A neutral Sb vacancy in zinc-blende GaSb in F-43m (32-atom cell, Ga-rich) was studied in SevenNet-0+D3(BJ) (machine-learned potential), where its E_form equals 1.69 eV. Within vdW-DF-C09, a neutral vacancy on the Si sublattice (V_Si) in SrSi2 in R-3m, #166 (supercell of 36 atoms, under silicon-rich conditions) is found to have an E_form of 2.64 eV. A neutral Si-on-W antisite (Si_W) in TaWSi4 in C2/m, #12 (36-atom host supercell, chemical potentials taken from the elemental phases) was studied in r2SCAN+SOC (remark: doubtful: it includes the strain energy of another functional's geometry), where its E_form equals 4.18 eV. Within WC, a neutral Hf-on-Ti antisite (Hf_Ti) in HfZrTi2O8 in C222, #21 (36-atom host supercell, chemical potentials taken from the elemental phases) (remark: doubtful: it includes the strain energy of another functional's geometry) is found to have an E_form of -1.27 eV. A neutral vacancy on the Al sublattice (V_Al) in ScAlN2 in Cmmm, #65 (biaxial ε∥ = +1.6% in (110) ({100} in cubic indices), 32 atoms/cell, μi from the pure elements) was studied in PET-OMat-S (machine-learned potential), where its E_form equals 5.84 eV. Within MACE-MPA-0 (machine-learned potential), a neutral vacancy on the Ge sublattice (V_Ge) (next to 2 Ge and 6 Pt) in Pt8Ge3Si5 in Pm, #6 (32-atom host supercell, chemical potentials taken from the elemental phases) is found to have an E_form of 0.65 eV. Within DFT (PBE), a neutral vacancy on the Cs sublattice (V_Cs) in CsKTeCl6 in F-43m, #216 (36-atom host supercell, chemical potentials taken from the elemental phases) is found to have an E_form of 4.72 eV. Within optB88-vdW, a neutral native W interstitial (W_i) in WP in P-6m2, #187 (supercell of 36 atoms, under tungsten-rich conditions) (remark: doubtful: it includes the strain energy of another functional's geometry) is found to have an E_form of 9.65 eV. A neutral Se-on-S antisite in NbMoSSe3 in P3m1 (24-atom cell, from the pure elements) was studied in PET-MAD-S 1.6 (machine-learned potential) (remark: doubtful: it includes the strain energy of another functional's geometry), where its E_form equals 0.51 eV. A neutral vacancy on the Li sublattice (v_Li) in LiMgVO4 in Cmcm, #63 (28-atom host supercell, chemical potentials taken from the elemental phases) was studied in DFT (PBE), where its E_form equals 4.96 eV. A neutral Co-on-Si antisite (Co_Si) (next to 6 Co and 3 Ti) in TiCoSi in P31m, #157 (27-atom host supercell, chemical potentials taken from the elemental phases) was studied in DFT (PBE), where its E_form equals 1.85 eV. A neutral vacancy on the Se sublattice (V_Se) in Sb2SeTe2 in R3m, #160 (35-atom host supercell, chemical potentials taken from the elemental phases) was studied in SevenNet-0+D3(BJ) (machine-learned potential), where its E_form equals 1.17 eV.